Computed values

TiPb3O6 (space group Cmc2_1), CB electrons / HSE06 + SOC / Seebeck coefficient S at T = 300 K and doping concentration 1e+18 cm⁻³ -436 μV K⁻¹ / Seebeck coefficient S at T = 300 K and doping concentration 1e+19 cm⁻³ -244 μV K⁻¹ / Seebeck coefficient S at T = 300 K and doping concentration 1e+20 cm⁻³ -92 μV K⁻¹ / Seebeck coefficient S at T = 300 K and doping concentration 1e+21 cm⁻³ -27 μV K⁻¹
Au3SbS3 (space group R3c) / r2SCAN / dimensionless Fröhlich coupling strength for electrons 0.370 / electron polaron binding energy 6.8 meV / effective mass of the electron polaron 0.38 m0 / Fröhlich α (holes) 0.507 / E_bind of the hole polaron 9.3 meV / polaron mass for holes 0.74 m0
AgC2N3 (space group P3_121) / r²SCAN+rVV10 / Ag-projected mean phonon frequency 87 cm⁻¹ / C-projected mean phonon frequency 843 cm⁻¹ / N-projected mean phonon frequency 587 cm⁻¹
Ca4P6N12S (space group I-43m) / r2SCAN / maximum longitudinal piezoelectric modulus e 1.21 C/m2 / maximum longitudinal piezoelectric strain coefficient 9.3 pC/N / maximum shear piezoelectric coefficient d 16.1 pC/N / absolute value of the hydrostatic piezoelectric charge coefficient 0.0 pC/N / largest longitudinal piezoelectric voltage constant 82.1 mV m/N / square of the maximum thickness-mode electromechanical coupling factor 6.1 %
Ce4N2Se3 (space group C2/c), absolute temperature 300 K / r2SCAN / cutoff frequency for 50% of the phonon heat transport 43 cm⁻¹ / cutoff frequency for 90% of the phonon heat transport 116 cm⁻¹
SiO2 (space group C222_1), CB electrons / HSE06 + SOC / Seebeck coefficient S at T = 300 K and doping concentration 1e+18 cm⁻³ -416 μV K⁻¹ / Seebeck coefficient S at T = 300 K and doping concentration 1e+19 cm⁻³ -224 μV K⁻¹ / Seebeck coefficient S at T = 300 K and doping concentration 1e+20 cm⁻³ -74 μV K⁻¹
cinnabar (HgS) (space group P3221) / r²SCAN+rVV10 / mean linear expansion coefficient α at 100 K 16.6 ×10⁻⁶ K⁻¹ / mean linear expansion coefficient α at 200 K 17.5 ×10⁻⁶ K⁻¹ / mean linear expansion coefficient α at 300 K 17.5 ×10⁻⁶ K⁻¹ / mean linear expansion coefficient α at 400 K 17.5 ×10⁻⁶ K⁻¹ / mean linear expansion coefficient α at 500 K 17.5 ×10⁻⁶ K⁻¹ / mean linear expansion coefficient α at 700 K 17.5 ×10⁻⁶ K⁻¹ [lab value: linear thermal expansion coefficient = 18.1 10⁻⁶/K (trigonal, in the basal plane, 293 to 473 K)]
AlSiCN (space group P3m1) / r2SCAN / isochoric specific heat capacity (298 K) 0.695 J g⁻¹ K⁻¹